Al2Ir3Mn(10-10) surface [P-3m1, No. 164], 3.7 Å film by PBEsol => net magnetic moment μ 0.5 μ_B/atom
AgCo3Cu2(11-20) surface [P3m1, No. 156], 5.1 Å film by HSE06 => net magnetic moment μ 1.0 μ_B/atom
EuSn2Zn2 [P4/nmm, No. 129] by PBEsol => net magnetic moment μ 1.4 μ_B/atom
MnTe8Ti [P422, No. 89] by rev-vdW-DF2 => net magnetic moment μ 0.2 μ_B/atom